{"formula": "rhombohedral MnAs2FeO6", "sg": "R3m, no. 160", "xc": "DFT (PBE)", "volumetric mass density [g/cm^3]": 4.510, "average nearest-neighbor distance [Å]": 1.866, "a-axis length [Å]": 5.555, "c [Å]": 14.74, "mean distance between the arsenic site and the 3 closest atoms [Å]": 1.852}
{"formula": "rhombohedral SrSc2ZrO6", "sg": "R32, no. 155", "xc": "DFT (PBEsol)", "volumetric mass density [g/cm^3]": 4.831, "average nearest-neighbor distance [Å]": 2.043, "a-axis length [Å]": 5.626, "c [Å]": 13.72, "mean distance between the scandium site and the 6 closest atoms [Å]": 2.090}
{"formula": "VNbO4", "sg": "I-4m2", "case": "spins alternating (101) planes", "xc": "DFT (PBEsol)", "volumetric mass density [g/cm^3]": 4.894, "average nearest-neighbor distance [Å]": 1.964}
{"formula": "orthorhombic Bi3AlO6", "sg": "Imm2, no. 44", "xc": "DFT (PBEsol)", "volumetric mass density [g/cm^3]": 8.673, "average nearest-neighbor distance [Å]": 2.065, "a-axis length [Å]": 3.329, "b [Å]": 11.85, "c [Å]": 7.281, "average distance from the Bi site to its first coordination shell [Å]": 2.371}
{"formula": "trigonal ordered GaP0.5As0.5", "sg": "P3m1, no. 156", "case": "P3m1 order with 17% unlike pairs", "xc": "DFT-LDA", "volumetric mass density [g/cm^3]": 4.907, "average nearest-neighbor distance [Å]": 2.364, "a-axis length [Å]": 3.887, "c [Å]": 19.03}
{"formula": "tetragonal AgCu", "sg": "P4/mmm, no. 123", "xc": "r2SCAN meta-GGA", "volumetric mass density [g/cm^3]": 9.854, "average nearest-neighbor distance [Å]": 2.715, "smallest first-neighbour distance of silver [Å]": 2.715, "maximum first-shell Ag–neighbour separation r_max [Å]": 2.774, "lab value": "AgCu (amorphous): density 9.75 g/cm³ (metallic glass)"}
{"formula": "cubic Na3YF6", "sg": "Fm-3m, no. 225", "xc": "r2SCAN meta-GGA", "volumetric mass density [g/cm^3]": 2.843, "average nearest-neighbor distance [Å]": 2.321, "a-axis length [Å]": 8.596, "mean distance between the yttrium site and the 6 closest atoms [Å]": 2.138}
{"formula": "trigonal MgCuO2", "sg": "P3m1, no. 156", "xc": "DFT (PBEsol)", "volumetric mass density [g/cm^3]": 4.579, "average nearest-neighbor distance [Å]": 2.013, "a-axis length [Å]": 3.498, "c [Å]": 12.31, "mean distance between the copper site and the 4 closest atoms [Å]": 2.021}
{"formula": "orthorhombic SnO2", "sg": "Pccn, no. 56", "xc": "r2SCAN meta-GGA", "volumetric mass density [g/cm^3]": 4.620, "average nearest-neighbor distance [Å]": 1.949, "a-axis length [Å]": 5.775, "b [Å]": 10.03, "c [Å]": 7.486, "mean distance between the tin site and the 4 closest atoms [Å]": 1.983, "lab value": "SnO2 (cassiterite, P42/mnm): density 6.95 g/cm³ (single crystal)"}
{"formula": "K2NiF4-type Sr2ZrO4", "xc": "DFT (PBE)", "volumetric mass density [g/cm^3]": 4.974, "average nearest-neighbor distance [Å]": 2.180, "a-axis length [Å]": 4.150, "c [Å]": 12.81, "mean distance between the zirconium site and the 6 closest atoms [Å]": 2.090}
{"formula": "cubic NbNiCu2", "sg": "F-43m, no. 216", "xc": "DFT (PBE)", "volumetric mass density [g/cm^3]": 8.769, "average nearest-neighbor distance [Å]": 2.578, "a-axis length [Å]": 5.954, "mean distance between the copper site and the 12 closest atoms [Å]": 2.711}
{"formula": "rhombohedral Sn3CSi", "sg": "R3m, no. 160", "xc": "DFT (PBE)", "volumetric mass density [g/cm^3]": 5.486, "average nearest-neighbor distance [Å]": 2.343, "a-axis length [Å]": 3.742, "c [Å]": 59.32, "mean distance between the carbon site and the 4 closest atoms [Å]": 2.221}
{"formula": "GeIn2S2Te2", "sg": "R3m", "xc": "rev-vdW-DF2", "volumetric mass density [g/cm^3]": 5.743, "average nearest-neighbor distance [Å]": 2.704, "a-axis length [Å]": 3.752, "c [Å]": 44.21, "mean distance between the indium site and the 6 closest atoms [Å]": 2.967}
{"formula": "tetragonal TiMoC2", "sg": "P4/mmm, no. 123", "xc": "DFT (PBEsol)", "volumetric mass density [g/cm^3]": 6.992, "average nearest-neighbor distance [Å]": 2.143, "a-axis length [Å]": 3.049, "c [Å]": 4.287, "mean distance between the titanium site and the 6 closest atoms [Å]": 2.152}
{"formula": "cubic Hf3AlC", "sg": "Pm-3m, no. 221", "xc": "DFT (PBEsol)", "volumetric mass density [g/cm^3]": 10.97, "average nearest-neighbor distance [Å]": 2.399, "a-axis length [Å]": 4.431, "mean distance between the hafnium site and the 2 closest atoms [Å]": 2.215}
{"formula": "Sr2MnFeO6", "sg": "Fm-3m", "xc": "DFT (PBE)", "volumetric mass density [g/cm^3]": 5.477, "average nearest-neighbor distance [Å]": 2.094, "a-axis length [Å]": 7.738, "mean distance between the iron site and the 6 closest atoms [Å]": 1.933}